Computed values

Compound; System; Functional; Remark; ΔBE(Hf 4f7/2) vs. the substrate peak [eV]
clean monoclinic HfO2(-111) slab; "surface Hf atom (bonded to 6 O, and to F of the adsorbate; 1.1 Å below the adsorbate-free surface's top heavy atom; one of 3 alike) beside reacted TaF5 (split into F4Ta (on Hf and O) and F (on Hf)), coverage 0.76 per nm²"; HSE06 ΔSCF on r2SCAN+rVV10 geometries; "its lab check passed, but had no case like this; other products may be lower; less sure for a transition metal in a compound"; 0.08